With r²SCAN+rVV10, we obtain for the band of the Hf-N stretch of N bonded to two C and Hf (mixed with the rock of CH3 bonded to C; the higher in wavenumber of 2 such; one mode per cell) at the reacting site before the step O-H* + (O)2Hf(NEtMe)2* → (O)3Hf(NEtMe)* + HNEtMe (earlier: Hf(NEtMe)4 binds at O-H and loses NEtMe as HNEtMe, then the grafted group loses NEtMe as HNEtMe to another O-H) on a-SiO2 surface at a coverage of 4.1 OH/nm² (cell area 1.5 nm²) (remark: one small patch, and a learned potential made the glass) a bond length averaged over the stretching bonds of 1.985 Å, a Cartesian IFC between the bonded atoms in the bond direction of 21.7 eV/Å² and a contrib. of named motion to band of 33 %.